We ran DFT (r2SCAN) on the CaPt2Ge2 (101) surface (space group #129) and found that its surface formation energy is 0.9 J/m2.

We ran r²SCAN+rVV10 on the NaCl-type InSb (100) surface and found that its surface formation energy is 0.5 J/m2.